First-principles data

According to r2SCAN+U, MnCr2TeO8 (Cmmm) has a V/N of 10.2 A^3/atom.
At the r2SCAN+rVV10 level, K2NpBr6 (P-31m) shows a valence band edge splitting ΔE<sub>v</sub> between spin channels of 0.66 eV and an opposite-spin conduction band edge above the CBM of 0.60 eV.
According to r2SCAN shifted to the HSE06 gap, calcium thiosilicate (Ca<sub>2</sub>SiS<sub>4</sub>) (P2<sub>1</sub>/m) has an index of refraction along b at a wavelength of 589 nm of 2.24, a refractive index along a* (λ = 589 nm) of 2.27 and a refractive index along the c axis at 589 nm of 2.28.
According to r2SCAN+rVV10, BaPt<sub>2</sub>BiSb (P2<sub>1</sub>/m) has an unscreened Drude plasma energy of 4.01 eV, a smallest principal Drude plasma energy ħω_p of 2.44 eV, a lowest plasmon energy of 11.83 eV, a −ε<sub>1</sub>/ε<sub>2</sub> at 633 nm of 0.08, an opaque-surface solar absorptance α<sub>sol</sub> of 45 % and a visible light transmittance of a 10 nm film of 37 %.
At the DFT-r2SCAN level, Hf<sub>2</sub>Rh<sub>3</sub>Ga (P-3m1) shows a reflectance trough wavelength of 580 nm and a dip reflectance of 36 %.
At the r2SCAN+rVV10 level, BaCuBiP (P4/nmm) shows a N(E<sub>F</sub>) including spin-orbit coupling of 0.42 per eV per atom.
According to r2SCAN + spin-orbit coupling, Lu<sub>2</sub>ZnO<sub>4</sub> (Fd-3m) has an electronic band gap at the r2SCAN+SOC level of 2.61 eV.
At the DFT-r2SCAN level, Ag<sub>7</sub>Nb(SO<sub>4</sub>)<sub>6</sub> (R-3) shows a valence-band hole effective mass within the ab plane of 8.0 mₑ and a hole effective mass along c of 8.3 mₑ.
According to DFT-r2SCAN, Li3Rh3GeO8 (R-3m) has a valence-band hole effective mass within the ab plane of 3.1 mₑ and a hole effective mass along c of 4.8 mₑ.
According to r2SCAN+rVV10, GaHPo (Cm) has an average electron effective mass of 0.27 mₑ.
According to r2SCAN+U, MnNbVO6 (Cm) has a K<sub>0</sub> of 108 GPa.
According to DFT-r2SCAN, ScZr<sub>5</sub>Al<sub>3</sub> (P6<sub>3</sub>/mcm) has a density of states at the Fermi energy of 0.72 per eV per atom.